Simulation summary

transition-state theory with Eckart tunneling on PW6B95-D3(BJ)//ωB97X-D3(BJ) run on reaction of SiBr3NH2 with NH3 to form SiBr2(NH2)2 and HBr in the gas phase (remark: the same calculation in ωB97M-V missed its lab check on rates) finished: log10 of the high-pressure-limit rate constant (cm³ molecule⁻¹ s⁻¹) at 100 °C = -17.3, log10 of the high-pressure-limit rate constant (cm³ molecule⁻¹ s⁻¹) at 200 °C = -16.7, log10 of the high-pressure-limit rate constant (cm³ molecule⁻¹ s⁻¹) at 300 °C = -16.3, log10 of the high-pressure-limit rate constant (cm³ molecule⁻¹ s⁻¹) at 400 °C = -15.9
r²SCAN-D4//ωB97X-D3(BJ) run on gas-phase dissociative ionization e⁻ + NbF4(OtBu) → NbF4⁺ + OtBu + 2 e⁻ (remark: not checked against measurements) finished: reaction threshold energy from thermochemistry at 0 K = 12.13 eV